Simulation summary

Formula  Space group  System  Theory  Remark  Result
Ti$_{2}$HfMoC$_{4}$  P2/m  neutral Hf$_{\mathrm{Mo}}$, 32 atoms per supercell  DFT (PBEsol)  -  D(E) averaged from about 0.4 eV below to about 0.4 eV above E$_{F}$ 0.319 states/eV per atom
ThCr2Si2-type KNi$_{2}$Se$_{2}$  -  -  DFT (PBE)  -  D(E) averaged from about 0.4 eV below to about 0.4 eV above E$_{F}$ 1.127 states/eV per atom
SbAs$_{2}$P  Pm  -  DFT (PBE)  -  D(E) averaged from about 0.4 eV below to about 0.4 eV above E$_{F}$ 0.207 states/eV per atom
Sc6InAlC2  P4/mmm  W substituting for Sc (site 3 of 3), 1 in 18  DFT (PBE)  doubtful: the average over energy may be far from the value at the Fermi level itself, and can even change the other way  D(E) averaged from about 0.4 eV below to about 0.4 eV above E$_{F}$ 0.366 states/eV per atom
NbSnS$_{3}$Se  P3m1  -  r2SCAN+rVV10  -  D(E) averaged from about 0.4 eV below to about 0.4 eV above E$_{F}$ 0.342 states/eV per atom
TaW$_{7}$N$_{8}$  Pm  -  r2SCAN meta-GGA  -  D(E) averaged from about 0.4 eV below to about 0.4 eV above E$_{F}$ 0.455 states/eV per atom
Al$_{2}$B$_{4}$N$_{3}$P$_{3}$  Cm  -  PBE+D4  -  D(E) averaged from about 0.4 eV below to about 0.4 eV above E$_{F}$ 0.089 states/eV per atom
Co3NiO6  R3  -  DFT (PBE)  -  D(E) averaged from about 0.4 eV below to about 0.4 eV above E$_{F}$ 0.455 states/eV per atom; spin polarization near the Fermi level 43.44 %; maximum spin magnetic moment on a single atom 0.797 Bohr magnetons; E$_{mix}$ (ref. Ni$_{2}$O$_{3}$ and Co$_{2}$O$_{3}$, both R$\bar{3}$c) 2.111 meV per atom
TaNbMo$_{2}$C$_{2}$  P3m1  N$_{\mathrm{C}}$ (next to 6 Mo), x_N = 25%  DFT (PBEsol)  -  D(E) averaged from about 0.4 eV below to about 0.4 eV above E$_{F}$ 0.479 states/eV per atom
SnHfNb$_{2}$S$_{8}$  P3m1  -  DFT-LDA  -  D(E) averaged from about 0.4 eV below to about 0.4 eV above E$_{F}$ 0.335 states/eV per atom
Ga$_{3}$AlN$_{3}$As  P3m1  -  DFT-LDA  -  D(E) averaged from about 0.4 eV below to about 0.4 eV above E$_{F}$ 0.138 states/eV per atom
InBSbAs  P3m1  neutral Sb$_{\mathrm{As}}$, 36 atoms per supercell  DFT (PBE)  -  D(E) averaged from about 0.4 eV below to about 0.4 eV above E$_{F}$ 0.112 states/eV per atom
CsCl-type IrAl  -  Si$_{\mathrm{Al}}$, substitution level 1/16  DFT (PBEsol)  doubtful  D(E) averaged from about 0.4 eV below to about 0.4 eV above E$_{F}$ 0.343 states/eV per atom
SrSnP  P4/nmm  -  DFT (PBE)  doubtful: the average over energy may be far from the value at the Fermi level itself, and can even change the other way  D(E) averaged from about 0.4 eV below to about 0.4 eV above E$_{F}$ 0.256 states/eV per atom
L12 Pd$_{3}$Au  -  -  DFT (PBEsol)  doubtful  D(E) averaged from about 0.4 eV below to about 0.4 eV above E$_{F}$ 1.151 states/eV per atom; enthalpy of mixing ΔH$_{mix}$ with respect to pure Fm$\bar{3}$m palladium and Fm$\bar{3}$m gold -56.31 meV per atom
W$_{3}$NbS$_{7}$Se  P3m1  -  rev-vdW-DF2  -  D(E) averaged from about 0.4 eV below to about 0.4 eV above E$_{F}$ 0.212 states/eV per atom
CrNb$_{3}$S$_{6}$  P6$_{3}$22  neutral N$_{\mathrm{i}}$, 40 atoms per supercell  DFT (PBEsol)  -  D(E) averaged from about 0.4 eV below to about 0.4 eV above E$_{F}$ 0.294 states/eV per atom; spin polarization near the Fermi level 38.02 %; M$_{tot}$ per cell 11.05 Bohr magnetons; maximum spin magnetic moment on a single atom 2.353 Bohr magnetons
IrPt$_{3}$Si$_{4}$  Pm  neutral Va$_{\mathrm{Ir}}$, 32 atoms per supercell  DFT (PBE)  -  D(E) averaged from about 0.4 eV below to about 0.4 eV above E$_{F}$ 0.219 states/eV per atom
TiMoC$_{2}$  R$\bar{3}$m  -  DFT-LDA  -  D(E) averaged from about 0.4 eV below to about 0.4 eV above E$_{F}$ 0.354 states/eV per atom
TiHfCN  P4mm  B substituting for N (next to 1 Hf and 5 Ti), 1 in 8  DFT (PBEsol)  -  D(E) averaged from about 0.4 eV below to about 0.4 eV above E$_{F}$ 0.239 states/eV per atom
SrCu$_{2}$As$_{2}$  P$\bar{3}$m1  -  SCAN  -  D(E) averaged from about 0.4 eV below to about 0.4 eV above E$_{F}$ 0.608 states/eV per atom
TaNbW$_{2}$S$_{8}$  Pmm2  -  rev-vdW-DF2  doubtful  D(E) averaged from about 0.4 eV below to about 0.4 eV above E$_{F}$ 0.337 states/eV per atom
CuSe  P4/nmm  neutral Se interstitial, 32-atom cell  optB88-vdW  -  D(E) averaged from about 0.4 eV below to about 0.4 eV above E$_{F}$ 0.593 states/eV per atom
TiNbAlC  P$\bar{3}$m1  Zr$_{\mathrm{Nb}}$, x_Zr = 25%  rSCAN  -  D(E) averaged from about 0.4 eV below to about 0.4 eV above E$_{F}$ 0.333 states/eV per atom
Nb$_{6}$InSn  Pm$\bar{3}$  -  DFT (PBEsol)  doubtful: the average over energy may be far from the value at the Fermi level itself, and can even change the other way  D(E) averaged from about 0.4 eV below to about 0.4 eV above E$_{F}$ 1.213 states/eV per atom
PtPd$_{2}$  P$\bar{3}$m1  Co$_{\mathrm{Pd}}$ (next to 12 Pd), substitution level 1/16  DFT (PBE)  doubtful  D(E) averaged from about 0.4 eV below to about 0.4 eV above E$_{F}$ 1.520 states/eV per atom; spin polarization near the Fermi level -15.44 %
CoAgAl  P3m1  Cd$_{\mathrm{Ag}}$, substitution level 1/9  DFT (PBEsol)  -  D(E) averaged from about 0.4 eV below to about 0.4 eV above E$_{F}$ 0.765 states/eV per atom; spin polarization near the Fermi level -38.23 %; M$_{tot}$ per cell 8.393 Bohr magnetons; maximum spin magnetic moment on a single atom 1.085 Bohr magnetons
A15 Nb$_{3}$Pb  -  -  r2SCAN meta-GGA  doubtful  D(E) averaged from about 0.4 eV below to about 0.4 eV above E$_{F}$ 0.960 states/eV per atom
IrCo3  P-6m2  -  revPBE  -  D(E) averaged from about 0.4 eV below to about 0.4 eV above E$_{F}$ 1.127 states/eV per atom; spin polarization near the Fermi level -27.36 %; maximum spin magnetic moment on a single atom 1.794 Bohr magnetons
B2 ScRu  Pm$\bar{3}$m  -  DFT (PBEsol)  -  D(E) averaged from about 0.4 eV below to about 0.4 eV above E$_{F}$ 0.849 states/eV per atom; ħω_p (directional average) 7.511 eV; product of resistivity and electron mean free path, averaged over directions 6.314 10⁻¹⁶ Ω m²
fluorite-type LuH2  Fm-3m  -  r2SCAN meta-GGA  -  D(E) averaged from about 0.4 eV below to about 0.4 eV above E$_{F}$ 0.181 states/eV per atom
Ti2CdPb  Pmmm  -  r2SCAN meta-GGA  -  D(E) averaged from about 0.4 eV below to about 0.4 eV above E$_{F}$ 0.787 states/eV per atom